formula  space group  case  method  E_vac − E_VBM [eV]  experiment
orthorhombic HgSe  Pnma  atomically thin sheet, 1 monolayer  HLE16  6.78  HgSe (F-43m): ionisation energy = 5.8 eV (photoelectric threshold)